First-principles data

TiZrS2Se2 (space group P3m1, trigonal) / LDA / bulk modulus: 46 GPa